DFT results

InHg₂CuSe₄ (space group Cm), (010) face, 10.5 Å thick film; HSE06; calculated band gap: 1.22 eV
Mo₂TiSiC₄ (space group P3m1), neutral vacant Ti site, 32-atom host supercell; r2SCAN; density of electronic states g(E) within roughly 0.4 eV on either side of the Fermi level: 0.300 states/eV per atom